Simulation summary

crystal & case & functional & remark & result \\
\hline
near-interface N dangling bond back-bonded to three Ga atoms in HfO2/GaN(0001) & 1.1 Å into the GaN from interface 2, the N face, (000-1), of GaN against HfO2, total charge 0, reaction: N• + H2 → N-H + H & r²SCAN+rVV10 & one path at one site in one model; the released atom ends up bonded, not free; not checked against measurements & apparent activation energy relative to the separated neutral dangling bond and gas-phase H2 0.58 eV; final-state energy on the reaction path, measured from the unreacted neutral dangling bond and isolated H2 -0.38 eV; E(separated products) − E(separated reactants) 0.08 eV \\
N dangling bond (backed by two Si) near the interface of Si3N4 on the polar faces of Al0.25Ga0.75N & 1.8 Å into the amorphous Si3N4 from interface 2, the N face, (000-1), of Al0.25Ga0.75N against Si3N4, total charge 0, reaction: among the atoms of N• + H2, a step that breaks N-H and N-H and forms N-Si, N-H and Si-H & HSE06 & one path at one site in one model; a more direct path may be much lower; the dangling bond's spin starts on another atom; more than one step, with one saddle converged; not checked against measurements & apparent activation energy relative to the separated neutral dangling bond and gas-phase H2 0.02 eV \\
an N dangling bond (backed by two Si and one Ga) near the interface of Si3N4 on the polar faces of GaN & 1.1 Å into the amorphous Si3N4 from interface 1, the Ga face, (0001), of GaN against Si3N4, total charge 0, reaction: N• + H2 → N-H + H & HISS & one path at one site in one model; the released atom ends up bonded, not free; an end point may not be fully relaxed; more than one step, with one saddle converged; not checked against measurements & apparent activation energy relative to the separated neutral dangling bond and gas-phase H2 2.02 eV \\
C dangling bond back-bonded to three Si atoms near the interface of SiO2 on the polar (0001) and (000-1) faces of 4H-SiC & 0.8 Å into the 4H-SiC from interface 2, the C face, (000-1), of 4H-SiC against SiO2, total charge 0, reaction: C• + H2 → C-H + H & HISS & one path at one site in one model; the H2 is bound to the site; the released atom ends up bonded, not free; a doubtful saddle; no saddle lies above both ends; the same calculation in HSE06 missed its lab check & apparent activation energy relative to the separated neutral dangling bond and gas-phase H2 1.13 eV \\
Ge dangling bond back-bonded to three Si atoms near the SiO2/relaxed Si0.75Ge0.25(001) interface & 0.5 Å into the Si0.75Ge0.25 from interface 2, total charge 0, reaction: Ge• + H2 → Ge-H + H & r²SCAN+rVV10 & one path at one site in one model; the released atom ends up bonded, not free; the same calculation in HSE06 missed its lab check & apparent activation energy relative to the separated neutral dangling bond and gas-phase H2 0.87 eV; final-state energy on the reaction path, measured from the unreacted neutral dangling bond and isolated H2 -0.01 eV; E(separated products) − E(separated reactants) 1.31 eV \\
an N dangling bond (backed by two Ga and one Al) near the interface of SiO2 on the polar faces of Al0.25Ga0.75N & 0.8 Å into the Al0.25Ga0.75N from interface 2, the N face, (000-1), of Al0.25Ga0.75N against SiO2, total charge 0, reaction: N• + H2 → N-H + H & RPBE & one path at one site in one model; not checked against measurements & apparent activation energy relative to the separated neutral dangling bond and gas-phase H2 0.93 eV; final-state energy on the reaction path, measured from the unreacted neutral dangling bond and isolated H2 0.32 eV; E(separated products) − E(separated reactants) -0.11 eV \\
DB_As (back bonds to two Ga) near the interface between Al2O3 and (001)-oriented GaAs with As termination & 0.7 Å into the GaAs from interface 1, the upper As-terminated (001) face of GaAs against Al2O3, total charge 0, reaction: As• + H2 → As-H + H & r²SCAN+rVV10 & one path at one site in one model; a route with other bond changes is lower; the released atom ends up bonded, not free; not checked against measurements & apparent activation energy relative to the separated neutral dangling bond and gas-phase H2 0.55 eV \\
Ga3≡N• dangling bond near the SiO2/polar GaN interfaces & 0.8 Å into the GaN from interface 2, the N face, (000-1), of GaN against SiO2, total charge 0, reaction: N• + H2 → N-H + H & LC-ωPBE & one path at one site in one model; a higher saddle may be missing; not checked against measurements & apparent activation energy relative to the separated neutral dangling bond and gas-phase H2 0.69 eV \\
N DB with two Si back bonds near the Si3N4/(001) Si interface & 3.5 Å into the amorphous Si3N4 from interface 2, total charge 0, reaction: N• + H2 → N-H + H & HSE06 & one path at one site in one model; the released atom ends up bonded, not free; not checked against measurements & apparent activation energy relative to the separated neutral dangling bond and gas-phase H2 0.71 eV; E(separated products) − E(separated reactants) -0.32 eV \\